First-principles data

* adsorbate-free Mo(110), surface Mo atom (bonded to 10 Mo, and to C and O of the adsorbate; 0.1 Å above the adsorbate-free surface's top heavy atom) beside intact adsorbed acetone, θ = 0.89 nm⁻²: r2SCAN on r2SCAN+rVV10 geometries ground-state q_Bader(Mo) 0.33 e, QTAIM charge of Mo in the presence of the core hole, including the hole's charge -0.13 e